| formula | case | method | remark | segregation energy relative to a substitutional site in bulk Mo (negative = favorable segregation) [eV] |
|---|---|---|---|---|
| Ag at the Σ13 (431)[-111] symmetric tilt grain boundary in bcc Mo | replacing the most tightly squeezed molybdenum atom, one solute atom for every 1.01 nm² | r2SCAN meta-GGA | this method missed its lab check | -0.53 |